At the r2SCAN+rVV10 level, a surface Al atom (bonded to 3 N, and to Cl of the adsorbate; 0.1 Å below the adsorbate-free surface's top heavy atom) beside reacted SiCl4 (split into Cl3Si (on Al and N) and Cl (on Al)) on pristine AlN(10-10) (surface coverage 1.08 nm⁻²) (remark: other products may be lower) shows a shortest bond length Al-N of 1.76 Å, a longest bond length Al-N of 1.87 Å and a bond length Al-Cl (to the adsorbate) of 2.30 Å.